Relaxed structures from a DFT study of cyclo[C(CH3)CH2CH2CHCH] adsorbed on Rh(100)

They can include metastable forms and reference structures, such as a clean host or a free molecule. Learned potentials proposed many of the starting structures, and made any amorphous part.

A slab (C6H9Rh80), relaxed in rev-vdW-DF2 with the first 48 atoms held:
95
Lattice="10.7803 0 0 0 10.7803 0 0 0 25" pbc="T T F"
Rh 0 0 6
Rh 2.695 0 6
Rh 5.39 0 6
Rh 8.085 0 6
Rh 0 2.695 6
Rh 2.695 2.695 6
Rh 5.39 2.695 6
Rh 8.085 2.695 6
Rh 0 5.39 6
Rh 2.695 5.39 6
Rh 5.39 5.39 6
Rh 8.085 5.39 6
Rh 0 8.085 6
Rh 2.695 8.085 6
Rh 5.39 8.085 6
Rh 8.085 8.085 6
Rh 1.347 1.347 7.906
Rh 4.043 1.347 7.906
Rh 6.738 1.347 7.906
Rh 9.433 1.347 7.906
Rh 1.347 4.043 7.906
Rh 4.043 4.043 7.906
Rh 6.738 4.043 7.906
Rh 9.433 4.043 7.906
Rh 1.347 6.738 7.906
Rh 4.043 6.738 7.906
Rh 6.738 6.738 7.906
Rh 9.433 6.738 7.906
Rh 1.347 9.433 7.906
Rh 4.043 9.433 7.906
Rh 6.738 9.433 7.906
Rh 9.433 9.433 7.906
Rh 0 0 9.811
Rh 2.695 0 9.811
Rh 5.39 0 9.811
Rh 8.085 0 9.811
Rh 0 2.695 9.811
Rh 2.695 2.695 9.811
Rh 5.39 2.695 9.811
Rh 8.085 2.695 9.811
Rh 0 5.39 9.811
Rh 2.695 5.39 9.811
Rh 5.39 5.39 9.811
Rh 8.085 5.39 9.811
Rh 0 8.085 9.811
Rh 2.695 8.085 9.811
Rh 5.39 8.085 9.811
Rh 8.085 8.085 9.811
Rh 4.041 1.349 11.728
Rh 6.739 1.344 11.726
Rh 9.434 1.346 11.736
Rh 1.341 1.356 11.742
Rh 4.04 4.044 11.732
Rh 6.737 4.042 11.724
Rh 1.338 6.729 11.746
Rh 4.042 6.738 11.726
Rh 6.746 6.738 11.729
Rh 9.445 6.729 11.746
Rh 1.346 9.432 11.729
Rh 4.048 9.435 11.723
Rh 6.738 9.433 11.725
Rh 9.437 9.43 11.734
Rh 9.434 4.042 11.75
Rh 1.344 4.052 11.753
Rh 5.396 2.696 13.55
Rh 8.068 2.68 13.542
Rh 5.399 5.389 13.549
Rh 8.067 5.398 13.546
Rh 2.705 8.099 13.545
Rh 2.696 10.77 13.548
Rh 0.001 0.002 13.554
Rh 5.391 0.001 13.554
Rh 0.013 2.708 13.625
Rh 2.717 2.673 13.561
Rh 2.724 5.417 13.563
Rh 0.008 8.102 13.558
Rh 5.392 8.082 13.553
Rh 8.082 8.091 13.551
Rh 8.086 10.774 13.553
Rh 0.011 5.414 13.735
H 2.533 5.255 15.623
H 2.327 2.859 15.67
C 0.103 3.108 15.697
C 10.201 4.398 15.669
H 9.118 4.483 15.81
C 0.328 5.488 15.874
H 10.336 2.249 16.106
H 0.561 7.63 16.114
C 1.506 3.368 16.244
H 9.651 7.056 16.214
C 1.676 4.903 16.271
C 10.691 6.806 16.467
H 1.59 2.943 17.26
H 1.962 5.267 17.275
H 0.005 6.774 17.569

A slab (C6H9Rh80), relaxed in rev-vdW-DF2 with the first 48 atoms held:
95
Lattice="10.7803 0 0 0 10.7803 0 0 0 25" pbc="T T F"
Rh 0 0 6
Rh 2.695 0 6
Rh 5.39 0 6
Rh 8.085 0 6
Rh 0 2.695 6
Rh 2.695 2.695 6
Rh 5.39 2.695 6
Rh 8.085 2.695 6
Rh 0 5.39 6
Rh 2.695 5.39 6
Rh 5.39 5.39 6
Rh 8.085 5.39 6
Rh 0 8.085 6
Rh 2.695 8.085 6
Rh 5.39 8.085 6
Rh 8.085 8.085 6
Rh 1.347 1.347 7.906
Rh 4.043 1.347 7.906
Rh 6.738 1.347 7.906
Rh 9.433 1.347 7.906
Rh 1.347 4.043 7.906
Rh 4.043 4.043 7.906
Rh 6.738 4.043 7.906
Rh 9.433 4.043 7.906
Rh 1.347 6.738 7.906
Rh 4.043 6.738 7.906
Rh 6.738 6.738 7.906
Rh 9.433 6.738 7.906
Rh 1.347 9.433 7.906
Rh 4.043 9.433 7.906
Rh 6.738 9.433 7.906
Rh 9.433 9.433 7.906
Rh 0 0 9.811
Rh 2.695 0 9.811
Rh 5.39 0 9.811
Rh 8.085 0 9.811
Rh 0 2.695 9.811
Rh 2.695 2.695 9.811
Rh 5.39 2.695 9.811
Rh 8.085 2.695 9.811
Rh 0 5.39 9.811
Rh 2.695 5.39 9.811
Rh 5.39 5.39 9.811
Rh 8.085 5.39 9.811
Rh 0 8.085 9.811
Rh 2.695 8.085 9.811
Rh 5.39 8.085 9.811
Rh 8.085 8.085 9.811
Rh 1.345 1.343 11.723
Rh 4.042 1.349 11.726
Rh 9.431 1.35 11.728
Rh 6.736 1.351 11.732
Rh 1.348 4.044 11.729
Rh 9.425 4.05 11.742
Rh 4.051 4.052 11.746
Rh 1.35 6.734 11.734
Rh 4.051 6.726 11.746
Rh 6.738 6.737 11.75
Rh 9.434 6.737 11.736
Rh 1.348 9.433 11.725
Rh 4.043 9.425 11.729
Rh 6.739 9.434 11.724
Rh 9.436 9.432 11.726
Rh 6.728 4.047 11.754
Rh 0.01 2.695 13.549
Rh 2.682 2.686 13.545
Rh 5.382 8.105 13.546
Rh 8.101 8.103 13.541
Rh 5.391 10.772 13.549
Rh 8.084 10.775 13.55
Rh -0.001 -0.001 13.554
Rh 5.364 2.667 13.563
Rh 8.107 2.674 13.562
Rh 2.679 5.382 13.559
Rh 8.072 5.378 13.625
Rh 10.779 5.39 13.554
Rh 0.006 8.084 13.553
Rh 2.69 8.089 13.551
Rh 2.698 10.779 13.553
Rh 5.367 5.381 13.734
H 5.523 2.873 15.63
H 7.918 3.074 15.676
C 7.674 5.297 15.697
C 6.385 5.982 15.666
H 6.301 7.065 15.803
C 5.293 5.077 15.875
H 3.151 4.854 16.116
H 8.534 5.845 16.104
C 7.411 3.896 16.249
H 3.732 6.543 16.211
C 5.876 3.729 16.277
C 3.978 5.501 16.467
H 5.512 3.449 17.282
H 7.837 3.815 17.265
H 4.009 5.41 17.57

A slab (C6H9Rh80), relaxed in rev-vdW-DF2 with the first 48 atoms held:
95
Lattice="10.7803 0 0 0 10.7803 0 0 0 25" pbc="T T F"
Rh 0 0 6
Rh 2.695 0 6
Rh 5.39 0 6
Rh 8.085 0 6
Rh 0 2.695 6
Rh 2.695 2.695 6
Rh 5.39 2.695 6
Rh 8.085 2.695 6
Rh 0 5.39 6
Rh 2.695 5.39 6
Rh 5.39 5.39 6
Rh 8.085 5.39 6
Rh 0 8.085 6
Rh 2.695 8.085 6
Rh 5.39 8.085 6
Rh 8.085 8.085 6
Rh 1.347 1.347 7.906
Rh 4.043 1.347 7.906
Rh 6.738 1.347 7.906
Rh 9.433 1.347 7.906
Rh 1.347 4.043 7.906
Rh 4.043 4.043 7.906
Rh 6.738 4.043 7.906
Rh 9.433 4.043 7.906
Rh 1.347 6.738 7.906
Rh 4.043 6.738 7.906
Rh 6.738 6.738 7.906
Rh 9.433 6.738 7.906
Rh 1.347 9.433 7.906
Rh 4.043 9.433 7.906
Rh 6.738 9.433 7.906
Rh 9.433 9.433 7.906
Rh 0 0 9.811
Rh 2.695 0 9.811
Rh 5.39 0 9.811
Rh 8.085 0 9.811
Rh 0 2.695 9.811
Rh 2.695 2.695 9.811
Rh 5.39 2.695 9.811
Rh 8.085 2.695 9.811
Rh 0 5.39 9.811
Rh 2.695 5.39 9.811
Rh 5.39 5.39 9.811
Rh 8.085 5.39 9.811
Rh 0 8.085 9.811
Rh 2.695 8.085 9.811
Rh 5.39 8.085 9.811
Rh 8.085 8.085 9.811
Rh 1.349 1.349 11.722
Rh 4.04 1.349 11.727
Rh 6.735 1.345 11.726
Rh 9.438 1.344 11.721
Rh 1.349 4.039 11.721
Rh 9.431 4.048 11.722
Rh 4.051 4.053 11.732
Rh 6.736 4.051 11.729
Rh 1.343 6.737 11.722
Rh 4.042 6.736 11.734
Rh 9.42 6.754 11.745
Rh 1.349 9.434 11.723
Rh 4.059 9.42 11.745
Rh 9.423 9.427 11.741
Rh 6.742 6.745 11.762
Rh 6.734 9.426 11.75
Rh 2.69 0.009 13.547
Rh 8.094 0.032 13.54
Rh 5.391 2.693 13.549
Rh 8.088 2.69 13.542
Rh 0.013 5.387 13.548
Rh 2.675 5.381 13.543
Rh 0.019 8.086 13.545
Rh 2.673 8.088 13.544
Rh 5.388 0.019 13.55
Rh -0.001 2.694 13.551
Rh 2.694 2.695 13.553
Rh 5.363 5.346 13.602
Rh 8.123 5.329 13.567
Rh 0.005 10.779 13.553
Rh 8.112 8.042 13.72
Rh 5.324 8.136 13.7
H 8.186 9.135 15.212
C 5.947 6.837 15.385
C 7.415 6.98 15.448
H 5.466 5.847 15.613
H 8.009 6.124 15.811
C 5.308 8.06 15.829
H 3.245 7.392 15.967
C 7.726 8.347 16.006
H 6.27 10.01 16.203
H 3.508 9.104 16.415
C 3.944 8.093 16.459
C 6.382 8.942 16.457
H 8.532 8.351 16.752
H 4.013 7.804 17.526
H 6.3 8.855 17.558

A slab (C6H9Rh80), relaxed in rev-vdW-DF2 with the first 48 atoms held:
95
Lattice="10.7803 0 0 0 10.7803 0 0 0 25" pbc="T T F"
Rh 0 0 6
Rh 2.695 0 6
Rh 5.39 0 6
Rh 8.085 0 6
Rh 0 2.695 6
Rh 2.695 2.695 6
Rh 5.39 2.695 6
Rh 8.085 2.695 6
Rh 0 5.39 6
Rh 2.695 5.39 6
Rh 5.39 5.39 6
Rh 8.085 5.39 6
Rh 0 8.085 6
Rh 2.695 8.085 6
Rh 5.39 8.085 6
Rh 8.085 8.085 6
Rh 1.347 1.347 7.906
Rh 4.043 1.347 7.906
Rh 6.738 1.347 7.906
Rh 9.433 1.347 7.906
Rh 1.347 4.043 7.906
Rh 4.043 4.043 7.906
Rh 6.738 4.043 7.906
Rh 9.433 4.043 7.906
Rh 1.347 6.738 7.906
Rh 4.043 6.738 7.906
Rh 6.738 6.738 7.906
Rh 9.433 6.738 7.906
Rh 1.347 9.433 7.906
Rh 4.043 9.433 7.906
Rh 6.738 9.433 7.906
Rh 9.433 9.433 7.906
Rh 0 0 9.811
Rh 2.695 0 9.811
Rh 5.39 0 9.811
Rh 8.085 0 9.811
Rh 0 2.695 9.811
Rh 2.695 2.695 9.811
Rh 5.39 2.695 9.811
Rh 8.085 2.695 9.811
Rh 0 5.39 9.811
Rh 2.695 5.39 9.811
Rh 5.39 5.39 9.811
Rh 8.085 5.39 9.811
Rh 0 8.085 9.811
Rh 2.695 8.085 9.811
Rh 5.39 8.085 9.811
Rh 8.085 8.085 9.811
Rh 1.34 1.347 11.729
Rh 4.043 1.347 11.725
Rh 6.747 1.356 11.746
Rh 9.421 1.356 11.746
Rh 1.349 4.044 11.724
Rh 4.045 4.041 11.732
Rh 1.346 6.741 11.726
Rh 4.045 6.736 11.729
Rh 6.745 6.729 11.743
Rh 9.431 6.739 11.736
Rh 1.347 9.433 11.725
Rh 4.038 9.431 11.723
Rh 6.739 9.433 11.729
Rh 9.429 9.436 11.734
Rh 6.742 4.034 11.754
Rh 9.432 4.043 11.751
Rh 0.019 2.687 13.546
Rh 2.687 2.696 13.549
Rh 0.018 5.406 13.541
Rh 2.689 5.389 13.55
Rh 5.39 8.095 13.549
Rh 5.38 10.767 13.545
Rh 2.693 0.003 13.553
Rh 5.362 2.668 13.561
Rh 5.368 5.411 13.563
Rh 8.072 5.379 13.626
Rh -0.001 8.092 13.553
Rh 2.694 8.084 13.554
Rh 8.085 8.084 13.554
Rh 0.003 10.775 13.551
Rh 8.077 10.764 13.558
Rh 8.074 2.672 13.733
H 5.567 2.81 15.642
C 8.671 3.707 15.667
C 7.976 4.989 15.7
H 5.75 5.209 15.657
H 9.755 3.633 15.803
C 7.775 2.606 15.873
H 7.565 0.462 16.118
H 8.514 5.854 16.108
H 9.251 1.053 16.207
C 6.574 4.715 16.242
C 6.423 3.178 16.279
C 8.209 1.294 16.465
H 6.155 2.819 17.289
H 6.475 5.149 17.252
H 8.121 1.327 17.568

A slab (C6H9Rh80), relaxed in rev-vdW-DF2 with the first 48 atoms held:
95
Lattice="10.7803 0 0 0 10.7803 0 0 0 25" pbc="T T F"
Rh 0 0 6
Rh 2.695 0 6
Rh 5.39 0 6
Rh 8.085 0 6
Rh 0 2.695 6
Rh 2.695 2.695 6
Rh 5.39 2.695 6
Rh 8.085 2.695 6
Rh 0 5.39 6
Rh 2.695 5.39 6
Rh 5.39 5.39 6
Rh 8.085 5.39 6
Rh 0 8.085 6
Rh 2.695 8.085 6
Rh 5.39 8.085 6
Rh 8.085 8.085 6
Rh 1.347 1.347 7.906
Rh 4.043 1.347 7.906
Rh 6.738 1.347 7.906
Rh 9.433 1.347 7.906
Rh 1.347 4.043 7.906
Rh 4.043 4.043 7.906
Rh 6.738 4.043 7.906
Rh 9.433 4.043 7.906
Rh 1.347 6.738 7.906
Rh 4.043 6.738 7.906
Rh 6.738 6.738 7.906
Rh 9.433 6.738 7.906
Rh 1.347 9.433 7.906
Rh 4.043 9.433 7.906
Rh 6.738 9.433 7.906
Rh 9.433 9.433 7.906
Rh 0 0 9.811
Rh 2.695 0 9.811
Rh 5.39 0 9.811
Rh 8.085 0 9.811
Rh 0 2.695 9.811
Rh 2.695 2.695 9.811
Rh 5.39 2.695 9.811
Rh 8.085 2.695 9.811
Rh 0 5.39 9.811
Rh 2.695 5.39 9.811
Rh 5.39 5.39 9.811
Rh 8.085 5.39 9.811
Rh 0 8.085 9.811
Rh 2.695 8.085 9.811
Rh 5.39 8.085 9.811
Rh 8.085 8.085 9.811
Rh 1.345 1.345 11.731
Rh 4.039 1.343 11.736
Rh 6.74 1.344 11.738
Rh 9.425 1.354 11.747
Rh 1.345 4.042 11.73
Rh 4.036 4.045 11.736
Rh 6.74 4.045 11.728
Rh 9.434 4.036 11.737
Rh 1.352 6.743 11.728
Rh 4.049 6.734 11.746
Rh 6.739 6.728 11.746
Rh 9.433 6.739 11.728
Rh 1.348 9.432 11.728
Rh 4.042 9.43 11.732
Rh 6.737 9.427 11.732
Rh 9.434 9.44 11.729
Rh 2.678 2.689 13.55
Rh 0.02 5.393 13.544
Rh 8.09 8.101 13.55
Rh 5.386 10.765 13.549
Rh 0 0.005 13.556
Rh 2.694 0 13.555
Rh -0.001 2.697 13.559
Rh 5.405 2.708 13.567
Rh 2.689 5.392 13.552
Rh 5.392 5.36 13.642
Rh 8.11 5.415 13.566
Rh 2.696 8.087 13.556
Rh 5.392 8.084 13.563
Rh 10.779 8.086 13.555
Rh 8.085 10.775 13.558
Rh 8.056 2.728 13.656
H 8.61 5.033 15.392
C 5.949 3.225 15.541
C 7.425 3.107 15.687
C 5.55 4.644 15.66
H 5.325 2.445 16.012
H 4.528 4.822 16.023
H 7.507 0.978 16.142
C 7.921 4.491 16.133
H 6.797 6.402 16.234
H 9.04 1.843 16.434
C 6.67 5.331 16.444
C 7.945 1.929 16.489
H 8.615 4.401 16.986
H 6.424 5.237 17.521
H 7.671 2.055 17.556
